Simulation summary

Ga₂Na₂O₂SSe [No. 6], lead on the sodium site (4-fold site), 1 in 8 by HISS -> calculated largest Eg near the Fermi energy 1.988 eV, calculated electronic gap between occupied and empty levels 1.384 eV, cell spin magnetic moment 1 Bohr magnetons, highest spin magnetic moment among all atomic sites 0.284 Bohr magnetons
Ga₂NiSc [No. 63], (001) face, 12.8 Å film by HSE06 hybrid DFT (remark: doubtful: it includes the strain energy of another functional's geometry) -> surface formation energy 1.9 J m-2
Al₄CoRh₂Ir [No. 166] by DFT (PBEsol) (remark: without LO-TO splitting) -> maximum zone-center phonon frequency (no LO-TO splitting) 362 1/cm
Ba₄TeI₄ [No. 12], (110) face, 9.2 Å film by BEEF-vdW (remark: doubtful: it includes the strain energy of another functional's geometry) -> surface formation energy 0.3 J m-2
CuCo₂Ti₃ [No. 164] by DFT (PBEsol) -> length of lattice vector a 4.186 Å, unit-cell parameter c 5.172 Å, mass density 6.878 g/cm^3, mean nearest-neighbor separation 2.543 Å, shortest interatomic contact 2.529 Å
TaSe₂ [No. 63] by mBEEF -> near-Fermi-level density of states (DOS, window half-width ≈ 0.4 eV) 0.634 states/eV per atom
NiPtCo₃Fe₅ [No. 99] by r2SCAN meta-GGA -> length of lattice vector a 2.783 Å, unit-cell parameter c 15.43 Å, mass density 9.861 g/cm^3, mean nearest-neighbor separation 2.476 Å, shortest interatomic contact 2.438 Å
Al₂IrLa [No. 63], (001) face, 11.0 Å film by r2SCAN meta-GGA -> mean nearest-neighbor separation 2.604 Å, slab thickness between the outermost nuclei 9.770 Å, shortest interatomic contact 2.458 Å
Sc₅GeTe₅ [No. 2] by DFT-LDA -> near-Fermi-level density of states (DOS, window half-width ≈ 0.4 eV) 0.320 states/eV per atom
InCu₄Tb [No. 216] by EV93 -> near-Fermi-level density of states (DOS, window half-width ≈ 0.4 eV) 0.779 states/eV per atom, spin polarization P close to the Fermi level -73.73 %, highest spin magnetic moment among all atomic sites 5.745 Bohr magnetons
CsCuF3 [P4/mbm], (100) surface, 12.9 Å film by SevenNet-0 (machine-learned potential) -> surface formation energy 0.2 J m-2
AuPt [No. 123] by r2SCAN meta-GGA (remark: doubtful) -> compression modulus 207 GPa
B₆P₅Sb [No. 8], sulfur on the phosphorus site (site 4 of 5), 1 in 10 by HSE06 hybrid DFT -> calculated largest Eg near the Fermi energy 0.829 eV, calculated electronic gap between occupied and empty levels 0.000 eV
Cu₂Ni₇La₃ [No. 12], (100) face, 8.2 Å film by r2SCAN meta-GGA -> mean nearest-neighbor separation 2.530 Å, slab thickness between the outermost nuclei 7.123 Å, shortest interatomic contact 2.404 Å
CdBe₂Se₃ [No. 9] by SevenNet-l3i5 (machine-learned potential) -> E_f -0.7 eV/atom
Y₄Sb₃Te [No. 65] by HSE06 hybrid DFT -> near-Fermi-level density of states (DOS, window half-width ≈ 0.4 eV) 0.222 states/eV per atom
Ni₃Sb [No. 221] by TM (remark: doubtful: it includes the strain energy of another functional's geometry) -> E_f -0.2 eV/atom; vs observed: Ni3Sb (δ, Pmmn): formation enthalpy = -75.3 kJ/mol
ordered Cs₁.₅K₀.₅AgSb₀.₅As₀.₅ [No. 6] by r2SCAN+SOC -> directionally averaged hole effective mass (harmonic mean) 1.779 m₀
BaCF [C2/m], As substituting for C, 1 in 8 by DFT (PBEsol) -> cell spin magnetic moment 1 Bohr magnetons, highest spin magnetic moment among all atomic sites 0.221 Bohr magnetons
Ta2Mo [I4/mmm], neutral H interstitial, 27-atom cell by DFT (PBEsol) -> near-Fermi-level density of states (DOS, window half-width ≈ 0.4 eV) 0.844 states/eV per atom
ordered CsKTe₀.₅Se₀.₅ [No. 74] by SOGGA11 (remark: doubtful: it relaxed to a cell whose proportions differ from the given one's by over 8%) -> excess enthalpy over a mechanical mixture of P4/nmm CsKSe and P4/nmm CsKTe 4.827 meV per atom
Zr3PdPt3As4 [Cm] by r2SCAN meta-GGA -> electron effective mass 0.35 m₀
CaPS₃, germanium on the phosphorus site in a sheet, 1 in 6 by HSE06 hybrid DFT -> length of lattice vector a 6.587 Å, out-of-plane distance between the outermost atoms 3.420 Å, change in the in-plane area per atom 0.826 %
zinc blende ZnSe [No. 216], carbon on the selenium site, 12.5% C by HSE06 hybrid DFT -> calculated electronic gap between occupied and empty levels 0.000 eV
Zn2Sn2As3Sb [C2], Hg substituting for Zn, 1 in 8 by DFT (PBEsol) -> energy of substitution 0.6 eV
CdPbSe₂ [No. 160], phosphorus on the selenium site (3-fold site), 1 in 14 by SCAN+rVV10 -> cell spin magnetic moment 1 Bohr magnetons, highest spin magnetic moment among all atomic sites 0.287 Bohr magnetons
Zr3ZnN [Cmcm], (110) surface, 6.4 Å film by HSEsol -> near-Fermi-level density of states (DOS, window half-width ≈ 0.2 eV) 0.767 states/eV per atom
Y2Pt4CuGe3 [P-4m2], neutral Pt vacancy (site 2 of 3), 30-atom cell by HSE06 hybrid DFT -> near-Fermi-level density of states (DOS, window half-width ≈ 0.4 eV) 0.403 states/eV per atom
InAu₂Pd [No. 119], (100) face, 8.2 Å film by HSE06 hybrid DFT -> near-Fermi-level density of states (DOS, window half-width ≈ 0.2 eV) 0.324 states/eV per atom
Al₂AgLiS₄ [No. 82] by HSE06 hybrid DFT -> calculated largest Eg near the Fermi energy 3.900 eV, calculated electronic gap between occupied and empty levels 3.900 eV
MgC₂ [No. 136], bismuth on the magnesium site, 1 in 16 by BLYP (remark: doubtful: it includes the strain energy of another functional's geometry) -> energy of substitution 5.4 eV
Ba8Rh3Ag [R-3m] by HSE06 hybrid DFT -> near-Fermi-level density of states (DOS, window half-width ≈ 0.4 eV) 0.542 states/eV per atom